Calculated properties

Within PBE+D3(BJ), InGaS2 in P-3m1 (on the lattice of InGaSe2) is found to have a lowest zone-center optical phonon frequency (negative if imaginary) of 14.50 cm⁻¹.